Computed values

* a-InGaZnO (In:Ga:Zn = 1:1:4), Zn atom (with a share of the trapped electrons; neighbours O at 2.03, 2.03 and 2.04 Å; nearest metal Zn at 2.67 Å; 1.66 Å from the defect) at an O vacancy with one H 3.4 Å away (charge -1; as H on metal; the missing O was bonded to 1 Ga and 2 Zn; the metals nearest to the vacant site are Zn at 1.6 Å, Zn at 1.7 Å, Zn at 2.1 Å, Zn at 2.2 Å and Zn at 3.3 Å): DFT (r2SCAN) (remark: a learned potential made the glass; it may ionize in a larger cell; metals trap two of the electrons, and in HSE06 such forms are almost never as stable as charge +1; includes a lasting rearrangement of the glass) s-electron gain inside the atomic sphere vs. the same atom with no defect 0.05
* antipolar orthorhombic ZrO2 (space group Pbca) in which lanthanum and scandium substitute for 3.12% and 3.12% of the cations, respectively, and 1.56% of the oxygen sites are left empty to compensate, relaxed lattice parameters and positions (zero stress), one Zr30LaScO63 SQS, no configurational averaging: r2SCAN+rVV10 (remark: not checked against measurements) ΔE relative to the polar Pca2_1 phase -12.7 meV per formula unit
* clean Al(111) surface, C atom (in C4H10Ga; bonded to 3 H and C; one of 2 alike) of reacted GaEt3 (split into C4H10Ga (on Al) and C2H5 (on Al)), at a coverage of 0.91/nm²: r2SCAN ΔSCF on r2SCAN+rVV10 geometries (remark: not checked against measurements; other products may be lower) C 1s CLS (reference: C bonded to 3 H and C in gas-phase Et3Ga, work function φ of the adsorbate-free surface added) -1.55 eV, initial-state part of the C 1s shift (relative to C bonded to 3 H and C in gaseous GaEt3, after adding the adsorbate-free surface's work function) 0.31 eV, final-state (screening) part of the C 1s shift (relative to C bonded to 3 H and C in gaseous GaEt3, after adding the adsorbate-free surface's work function) -1.86 eV
* OH adsorbed on the Al-terminated Ni2Al3(10-11) surface: optB88-vdW//rev-vdW-DF2 (remark: the same calculation in rev-vdW-DF2 missed its lab check) formation energy relative to H2O(g) and H2(g) -1.93 eV
* AlCl on Al/Rh-terminated RhAl(110) in the presence of preadsorbed Al(CH3) (5.9 × 10¹⁴ cm⁻²), A = 1.01 nm²: RPBE//rev-vdW-DF2 (remark: the same calculation in rev-vdW-DF2 missed its lab check on clean surfaces) energy of adsorption (negative = exothermic) -1.39 eV, adsorption energy penalty vs. the clean surface (positive = weaker binding) 1.29 eV
* β-Si3N4, complex formed by a C-on-N substitution and a C-on-Si substitution (C_N–C_Si), most stable geometry for each charge state: DFT (r2SCAN) (remark: not checked against measurements) defect relaxation volume for q = 0 -7.2 Å3
* amorphous oxide of In and Ga in the atomic ratio 2:1, O atom (bonded to 3 In and 1 Ga; 3.20 Å from the defect) at an O vacancy with one H 4.4 Å away (charge +1; as H on metal; the missing O was bonded to 1 In and 2 Ga; the metals nearest to the vacant site are Ga at 2.1 Å, Ga at 2.5 Å, In at 2.7 Å, In at 3.1 Å and Ga at 3.2 Å): LAK on r2SCAN geometries (remark: such values missed their lab check; a learned potential made the glass) C_Q(¹⁷O) -2.88 MHz
* a-InGaZnO (In:Ga:Zn = 3:1:1), O atom (bonded to 2 In and 3 Zn; to 2 In and 2 Zn without the defect; 3.58 Å from the defect) at interstitial H (charge -1; as H on metal; nearest metals Zn at 1.7 Å, In at 1.8 Å, Zn at 2.8 Å, Ga at 3.1 Å and In at 3.2 Å): DFT (r2SCAN) (remark: not checked against measurements; a learned potential made the glass; usually not the lowest form at this charge; without the cell's charged background, about 0.2 eV higher per unit of positive charge; with the core hole its sign may differ) initial-state ΔBE(O 1s) vs. the O mean in the defect-free film -0.53 eV, initial-state O 1s core-level binding energy shift relative to the same atom in the defect-free structure 0.35 eV
* monoclinic HfO2, complex formed by a Sc-on-Hf substitution and the O vacancy (Sc_Hf–V_O), 3-coordinate O site, mean O–Hf bond length 2.08 Å, spin-only moments 1 μB (charge +2) and 0 μB (charge +1): DD-r2SCAN (remark: the host itself traps this carrier about as well) (+/2+) defect level above the top of the valence band 0.72 eV, (+/2+) defect level below the bottom of the conduction band 5.86 eV
* gaseous BCl2SCH3: ωB97X-D3(BJ) μ_tot 2.26 D
* ZrC [Fm-3m], Zn on C's site, rich limits set by the pure elements or spontaneous vacancies, ignoring other compounds: RPBE on r2SCAN geometries (remark: not checked against measurements) Zn impurity formation energy in the Zr-rich limit, referenced to bulk Zn 2.19 eV, Zn impurity formation energy in the C-rich limit, referenced to bulk Zn 3.06 eV
* Ta(NH2)Br5*-to-Ta(HBr)(NH)Br4* step on an ε-TaN(10-11) slab terminated by N atoms: RPBE//rev-vdW-DF2 (remark: only an estimate, as no saddle converged; the top lies below the separated reactants or products) Ea from the adsorbed reactant 0.70 eV